Computed values

3C-GaP, O-Te pair (OP–TeP), charge +1, spin 1/2, about C1 symmetry, nucleus: Ga with 1 O at 1.95 Å, 2 P at 2.34 to 2.37 Å and 1 Te at 2.67 Å, 3.76 Å from the atom with the most spin
functional: HSE06
remark: this charge is never the stable one; the isotropic part lacks core polarization
principal ⁶⁹Ga hyperfine value (smallest in size): 97.4 MHz
principal ⁶⁹Ga hyperfine value (middle in size): 99.0 MHz
principal ⁶⁹Ga hyperfine value (largest in size): 112 MHz

wurtzite GaN co-doped with Zn (8.33% of cation sites) and Zr (8.33% of cation sites), (0001) epitaxial film, biaxial strain of 0%, alloy modelled by one Ga40Zn4Zr4N48 SQS, spatially uniform P reversal passing through hexagonal BN-like layers
functional: HSE06 on r2SCAN+rVV10 geometries
remark: not checked against measurements
switching barrier: 447.8 meV per formula unit

amorphous In-Zn mixed oxide with a molar In-to-Zn ratio of 1:3, O atom (bonded to 4 Zn; 3.65 Å from the defect) at an O vacancy holding one H (charge +1; as H on metal; the missing O was bonded to 1 In and 3 Zn; nearest metals In at 1.8 Å, Zn at 2.1 Å, Zn at 2.2 Å, Zn at 2.2 Å and In at 3.3 Å)
functional: LAK on r2SCAN geometries
remark: such values missed their lab check; a learned potential made the glass
quadrupole coupling C_Q of ¹⁷O: 1.52 MHz

a-InGaZnO (In:Ga:Zn = 1:4:1), In atom (with a share of the trapped electrons; neighbours O at 2.14, 2.21 and 2.22 Å; nearest metal In at 2.86 Å; 5.94 Å from the defect) at interstitial H (charge -1; as a hydroxyl; nearest metals Ga at 2.4 Å, Ga at 2.5 Å, Ga at 2.6 Å, Ga at 3.0 Å and In at 3.1 Å)
functional: r²SCAN
remark: a learned potential made the glass; metals trap two of the electrons, and in HSE06 such forms are almost never as stable as charge +1
gain of s electrons in the atom's sphere (relative to the same atom without the defect): 0.21